First-principles data

formula & symmetry & functional & atomic volume [Å³ per atom] \\
\hline
Al$_{2}$NP & R3m & PET-MAD-S 1.6+D3(BJ) (machine-learned potential) & 14.7 \\
cubic double perovskite CdWSr2O6 & - & PBEsol & 13.8 \\